First-principles data

When Cu2GaScTe4 in I-4 is calculated with WC, the conduction-band effective mass is 0.58 m_0.
We ran LDA on LaCaNiCu in #38 (remark: doubtful) and found that its Fermi-surface average of v_F is 3.519 10⁵ m/s.